Computed values

When Rh<sub>7</sub>Ga (space group Fm-3m) is calculated with AM05, the calculated band gap is 0.00 eV. When W<sub>5</sub>Au (space group Cmmm) is calculated with HSE06, the calculated band gap is 0.00 eV.